{"formula": "gaseous Cu(NH2)(acac)", "case": "name: (acetylacetonato)(amido)copper", "xc": "ωB97M-V//ωB97X-D3(BJ)", "Cu 3d character of the excess-electron orbital in the relaxed anion [%]": 51, "N 2p character of the excess-electron orbital in the relaxed anion [%]": 27, "Cu 4s character of the excess-electron orbital in the relaxed anion [%]": 12, "O 2p character of the excess-electron orbital in the relaxed anion [%]": 5, "rms radius of the anion orbital holding the extra electron after geometry relaxation [Å]": 1.6}